Simulation summary

[DFT-HSE06] ZnGaBS4 (space group #82): calculated smallest direct gap = 3.76 eV, ρ = 3.44 g/cm³, decomposition energy (negative if stable) = 12 meV/atom